Calculated properties

When the point defect v_{Mg}^0 in Mg7VO8 (Fm-3m) is calculated with DFT (r2SCAN), the change in net magnetic moment per vacancy is 0.02 μ_B. When the point defect V_{Cu}^0 in MgCu2AlSi3AsP8 (P-4) is calculated with DFT (r2SCAN), the change in net magnetic moment per vacancy is 0.00 μ_B. When a neutral S vacancy in Sr6Cd2As2S5 (R-3m) is calculated with r2SCAN+rVV10, the change in net magnetic moment per vacancy is 0.00 μ_B. We ran DFT (r2SCAN) on the point defect v_{O}^0 in RuV(BO3)2 (R-3) and found that its change in net magnetic moment per vacancy is 0.00 μ_B. When the point defect V_{Ga}^0 in FeGaN2 (I-42d) is calculated with DFT (r2SCAN), the change in net magnetic moment per vacancy is 3 μ_B. We ran DFT (r2SCAN) on the point defect V_{Al}^0 in Mg8Al16O31 (R3m) and found that its change in net magnetic moment per vacancy is 1 μ_B. When a neutral N vacancy in In2AlN3 (Cmc21) is calculated with r2SCAN+rVV10, the change in net magnetic moment per vacancy is 0.00 μ_B. When a neutral Cu vacancy in CuCoS2 (I-42d) is calculated with DFT (r2SCAN), the change in net magnetic moment per vacancy is 0.90 μ_B. When a neutral O vacancy in V6O13 (C2/m) is calculated with DFT (r2SCAN), the change in net magnetic moment per vacancy is 2 μ_B. When a neutral Hf vacancy in HfPt3 (P63/mmc) is calculated with DFT (r2SCAN), the change in net magnetic moment per vacancy is 0.00 μ_B. We ran r2SCAN+rVV10 on a neutral Se vacancy in ZnSc2Se4 (P63mc) and found that its change in net magnetic moment per vacancy is 0.00 μ_B. We ran DFT (r2SCAN) on the point defect V_{Tl}^0 in TlAcW2O8 (I-4) and found that its change in net magnetic moment per vacancy is 1 μ_B. When the point defect V_{Si}^0 in Lu14Si14O47 (P1) is calculated with DFT (r2SCAN), the change in net magnetic moment per vacancy is 0.00 μ_B. When the point defect V_{Ag}^0 in ordered AgHg2CdInTe0.5S4.5 (C2) is calculated with r2SCAN+rVV10, the change in net magnetic moment per vacancy is 0.00 μ_B. When the point defect V_{S}^0 in Lu3CuS5 (P2/m) is calculated with r2SCAN+rVV10, the change in net magnetic moment per vacancy is 0.00 μ_B. When the point defect V_{Tb}^0 in Tb2FeSe4 (Pnma) is calculated with DFT (r2SCAN) (remark: 4f moments left out), the change in net magnetic moment per vacancy is 2.98 μ_B.